At the r2SCAN meta-GGA level, W₂Na₂O₇ (Cmce, no. 64) shows a density of 5.53 g/cm³, an energy above competing phases of -3 meV/atom and a cohesive energy of 5.79 eV/atom. According to r2SCAN meta-GGA, GaSbO4 (Cmmm) has a density of 6.53 g/cm³, an energy above competing phases of -100 meV/atom and a cohesive energy of 4.54 eV/atom. When GaSbO4 (rutile, P42/mnm) is measured, the density is 6.54 g/cm³. At the r²SCAN+rVV10 level, Zn8Bi3Sb13 (P1) shows a density of 6.03 g/cm³, an energy above competing phases of 38 meV/atom and a cohesive energy of 2.40 eV/atom. According to r2SCAN meta-GGA, V3ZnB8 (P6/mmm) has a density of 5.15 g/cm³, a cohesive energy of 5.90 eV/atom and a states at Fermi level of 0.312 per eV per atom. According to r²SCAN+rVV10, TlPtHfLi (F4̄3m, no. 216) has a density of 14.20 g/cm³, an energy above competing phases of 143 meV/atom and a cohesive energy of 4.78 eV/atom. According to r2SCAN meta-GGA, Cu₄Te₅Se (Pmmn, no. 59) has a density of 6.72 g/cm³, an energy above competing phases of 84 meV/atom, a cohesive energy of 2.96 eV/atom and a states at Fermi level of 0.58 per eV per atom. At the r2SCAN meta-GGA level, Ba₃RbO₂ (Pmmn, no. 59) shows a density of 2.94 g/cm³, an energy above competing phases of 77 meV/atom, a cohesive energy of 3.86 eV/atom and a states at Fermi level of 0.55 per eV per atom. At the r²SCAN+rVV10 level, SnC₂H₆F₂ (P2₁/c, no. 14) shows a density of 2.73 g/cm³, an energy above competing phases of 80 meV/atom and a cohesive energy of 3.90 eV/atom.